| formula | space group | case | theory | remark | first plasmon energy E$_p$ (best-conducting or mean polarisation) [eV] |
|---|---|---|---|---|---|
| CaInN | P4/nmm, #129 | wavelength: 633, thickness: 10 | r2SCAN, for the best-conducting or the mean polarisation | above a zero of ε1 at 2.68 eV that is too damped to count | 11.16 |